Simulation summary

epsilon-InSe (P-6m2), Zn substituting for In (site 2 of 2), 1 in 16 by HSE06+D3(BJ) (remark: doubtful: it includes the strain energy of another functional's geometry) => ΔE_sub 0.87 eV
Cs2KRbAs6 (Fmm2, orthorhombic) by DFT (LDA) (remark: doubtful: the cell and its end members may not have kept one structure) => mixing enthalpy with respect to Fmmm CsRbAs3 and Fmmm CsKAs3 2.423 meV per atom
Ti2PdZn (F-43m, cubic), Sc-on-Ti substitution (Sc_Ti) (next to 4 Pd and 4 Ti), 1 in 16 by SOGGA (remark: doubtful: it includes the strain energy of another functional's geometry) => ΔE_sub -0.04 eV
TaNi4Ga (C2/m), (100) surface, 8.5 Å film by vdW-DF3-opt1 => workfunction 4.90 eV
Hf5NbIn2 (I4/mmm, tetragonal), (100) facet, 8.7 Å film by DFT-PBEsol => surface energy per unit area 1.70 J/m²
Cd2Zn2TeS3 (Cm) by Stillinger-Weber (force field) => arithmetic mean of the Voigt and Reuss shear moduli 32.73 GPa, VRH-averaged elastic modulus E 84.75 GPa, frequency of the highest optical mode at Γ in the computed cell 422.6 cm-1, mixing enthalpy with respect to P3m1 CdZnTe2 and P3m1 CdZnS2 42.34 meV per atom, Poisson's ratio (Voigt–Reuss–Hill average) 0.294, aggregate compressional wave velocity V_P 4.768 km s⁻¹
Ni2Cu (I4_1/amd, tetragonal), (001) facet, 20.9 Å film by PET-OMat-S (machine-learned potential) => surface energy per unit area 2.05 J/m²
ScNi8Au3 (R3m), neutral Ni vacancy (site 1 of 4), 36-atom cell by DFT-r2SCAN => near-Fermi-level density of states (DOS, window half-width ≈ 0.4 eV) 0.903 states/eV per atom, DOS spin polarization near E_F -46.63 %, net spin magnetisation per cell 9.788 μ_B, maximum local spin moment 0.595 μ_B
Ga2Al3P3Sb2 (Imm2, orthorhombic), neutral Sb vacancy (V_Sb), 30-atom cell, from the pure elements by revTPSS (remark: doubtful: it includes the strain energy of another functional's geometry) => defect formation enthalpy ΔH_f 2.73 eV
beta-HfMo2O8, Bi-on-Hf substitution (Bi_Hf), 1 in 4 by DFT-PBEsol => net spin magnetisation per cell 0.987 μ_B, maximum local spin moment 0.133 μ_B
Sc4Ni2ZnGa (R-3m, rhombohedral), Pt-on-Ni substitution (Pt_Ni), 1 in 8 by r²SCAN+rVV10 => near-Fermi-level density of states (DOS, window half-width ≈ 0.4 eV) 0.622 states/eV per atom
SrBiO2Br (P21/m) by DFT-HSE06 => closest atom–atom distance 2.067 angstrom
TaVP2O10 (P4mm, tetragonal) by MACE-MPA-0 (machine-learned potential) => arithmetic mean of the Voigt and Reuss shear moduli 50.87 GPa, VRH-averaged elastic modulus E 126.8 GPa, frequency of the highest optical mode at Γ in the computed cell 1089 cm-1, Poisson's ratio (Voigt–Reuss–Hill average) 0.246, aggregate compressional wave velocity V_P 5.864 km s⁻¹, v_t (polycrystal) 3.402 km s⁻¹
RbNa2Bi (Fm-3m) by DFT-PBEsol => average volume per atom 31.7 A^3/atom
Ti2MoAl (P4/mmm) by MACE-MPA-0 (machine-learned potential) => elastic stiffness coefficient c44 72.27 GPa, Poisson's ratio (Voigt–Reuss–Hill average) 0.284, aggregate compressional wave velocity V_P 6.434 km s⁻¹, v_t (polycrystal) 3.535 km s⁻¹, Θ_D (elastic) 462.5 K
PdSe2 (Pa-3, cubic), Sb-on-Pd substitution (Sb_Pd), 1 in 8 by AM05 => near-Fermi-level density of states (DOS, window half-width ≈ 0.4 eV) 0.546 states/eV per atom
Sc4ZrAg3 (P4/mmm, tetragonal), neutral Zr vacancy (V_Zr), 32-atom cell by DFT-r2SCAN => average outward breathing displacement of the defect's nearest neighbours -0.038 angstrom, largest displacement of a host atom 0.196 angstrom
Cd3Zn3Se5Te (P3m1), Au substituting for Zn (site 2 of 3), 1 in 12 by optB88-vdW (remark: doubtful) => net spin magnetisation per cell 0.246 μ_B, maximum local spin moment 0.058 μ_B
BeZnCuGaS4 (I-4, tetragonal) by HSE12s => direction-averaged hole mass m_h (harmonic mean) 0.526 m₀, mixing enthalpy with respect to I-42m Be2CuGaS4 and I-42m Zn2CuGaS4 -3.809 meV per atom
Sc2S2BrI (Pmm2, orthorhombic) by HSE06+D3 => calculated minimum direct band gap 2.843 eV, direction-averaged hole mass m_h (harmonic mean) 0.481 m₀
TaNb3As2P2 (C2), S substituting for As (site 2 of 2), 1 in 8 by vdW-DF3-opt2 => near-Fermi-level density of states (DOS, window half-width ≈ 0.4 eV) 0.281 states/eV per atom
RhCoZnGa (F-43m, cubic), In-on-Ga substitution (In_Ga), 1 in 8 by BEEF-vdW => near-Fermi-level density of states (DOS, window half-width ≈ 0.4 eV) 0.674 states/eV per atom
RhAgTe4 (P2/m, monoclinic), neutral Te vacancy (V_Te) (4-fold site), 24-atom cell by DFT-r2SCAN => average outward breathing displacement of the defect's nearest neighbours -0.080 angstrom, largest displacement of a host atom 0.512 angstrom
Sr2ZnWO6 (I4/m) by DFT-HSE06 => lattice parameter a 5.580 angstrom, c lattice constant 8.025 angstrom, theoretical density 6.918 g/cc, mean NN distance 2.064 angstrom, closest atom–atom distance 1.908 angstrom